DFT results

Within PET-OMat-S (machine-learned potential), quaternary Heusler CrFeCoGe [F-43m] is found to have a lowest optical phonon at the zone centre (negative if imaginary) of 216.9 cm⁻¹. Within HSE06+D3(BJ), 1T-TiTe2 [P-3m1] (+4.5% shear strain between [1-100] and [0001]) is found to have a density of states within about 0.2 eV of the Fermi level of 0.318 states/eV per atom, a mean Fermi velocity of 5.419 10⁵ m/s, an energy relative to the unstrained cell of 5.101 meV/atom and a shear stress of 1.397 GPa. YTl2BiSe4 [P2/m] was studied in GW (G0W0@PBEsol), where its theoretical band gap equals 0.98 eV. AlN [P42/mnm] (+1% biaxial strain in the (110) plane) was studied in PET-MAD-S 1.6+D3(BJ) (machine-learned potential), where its energy relative to the unstrained cell equals 2.804 meV/atom and its mean in-plane stress, positive in tension equals 4.183 GPa. rhombohedral La2MnNiO6 [R-3] was studied in PET-OMat-S (machine-learned potential), where its lowest optical phonon at the zone centre (negative if imaginary) equals 60.24 cm⁻¹. YGaAl2N4 [P-42m] was studied in PET-MAD-S 1.6 (machine-learned potential), where its shear modulus (Hill average) equals 71.06 GPa, its Young's modulus (Hill average) equals 187.4 GPa, its elastic constant C11 equals 230.4 GPa, its elastic constant C12 equals 139.6 GPa, its elastic constant C13 equals 141.7 GPa and its elastic constant C33 equals 241.7 GPa. Sn2Pt2S7Te [Cm] was studied in PBEsol (remark: without LO-TO splitting), where its highest zone-center phonon equals 333 cm⁻¹. Li3Tl2Br5 [C2/m] (-0.5% biaxial strain in the (001) plane) was studied in optB88-vdW, where its volume equals 27.5 Å³ per atom.